DFT results

Crystal; Space group; Theory; Cell volume per atom [A^3/atom]
CrS4Sc2; #12; DFT (PBEsol); 18.0